First-principles data

Compound, Space group, Case, Functional, Remark, Result
Na4Mg2SeS3, Fmm2, -, DFT-PBEsol, -, E_form -1.10 eV/atom
CuPt-ordered InGaSb2, R3m, "(11-20) surface, 6.8 Å film", hybrid DFT (HSE06), -, valence band maximum below the vacuum level 4.98 eV
BaSrZrSnO6, I4/mmm, -, DFT-PBEsol, doubtful, hole effective mass (harmonic mean over directions) 1.283 m_0
In3NAsSb, Cm, -, vdW-DF, -, E_form 0.03 eV/atom
WSeTe, R3m, "2D sheet, 3L", r²SCAN+rVV10, doubtful, valence band maximum below the vacuum level 5.49 eV
VSnSe4, C2/m, "2D sheet, 2L", PBE+D3(BJ), -, WF 5.38 eV
Al4P3As, Cm, -, DFT-PBEsol, -, mean atomic volume 21.0 Å3/atom
GaAlAs2, Cm, -, DFT (r2SCAN), -, E_form -0.54 eV/atom
Ta2PdS6, -, "W atom occupying a Ta lattice site in a sheet, 16.7% W doping", DFT-PBEsol, -, electronic DOS in a window of about ±0.4 eV centered on the Fermi energy 0.168 states/eV per atom
MoNi, -, "(110) slab, ≈11-Å-thick layer, film plane {100} in the underlying cubic frame, outermost Ni exchanged for Pt", DFT-PBEsol, -, average distance from each atom to its closest neighbor 2.594 angstrom; vertical height h between the lowest and highest atoms 9.296 angstrom; dNN between a substituted site and the rest of the film 2.615 angstrom
InGa4PSb4, Cm, -, DFT-PBEsol, doubtful, Debye temperature from elastic constants 258.8 K
InGaNSb, R3m, "(11-20) surface, 5.8 Å thin film", PW91, doubtful, electronic DOS in a window of about ±0.2 eV centered on the Fermi energy 0.144 states/eV per atom
SiGeO4, P2_1, "(100) surface, 4.4 Å thin film", DFT (LDA), -, electron affinity 4.54 eV
ScGaN2, R-3m, "neutral Ga antisite on the Sc site, biaxially strained by +1% in the (0001) plane ({111} in cubic notation), cell of 28 atoms, elemental reference states", DFT-PBE, -, formation energy E_f 3.83 eV
Mn3Sn, P6_3/mmc, "(0001) surface, 4.3 Å thin film", DFT-PBE, -, WF 4.25 eV
Ir2P, -, "(111) slab, around 10 angstroms thick, outermost iridium swapped out for cobalt", DFT-PBE, -, electronic DOS in a window of about ±0.2 eV centered on the Fermi energy 0.900 states/eV per atom; near-EF spin polarization -63.75 %; highest spin moment of any atom 1.077 μB